| crystal | case | functional | remark | energy of the initial state relative to the neutral passivated site alone and H2O in the gas [eV] | energy of the transition state relative to the neutral passivated site alone and H2O in the gas [eV] | energy of the final state relative to the neutral passivated site alone and H2O in the gas [eV] |
|---|---|---|---|---|---|---|
| dangling bond on a silicon atom with two Si and one O nearest neighbors, in the vicinity of the SiO<sub>2</sub>/Si(001) interface | 1.2 Å into the Si from interface 1, total charge 0, reaction: Si-F + H2O → Si-OH + HF | HSE | one path at one site in one model; an end point may not be fully relaxed; not checked against measurements | -0.33 | 1.29 | 0.16 |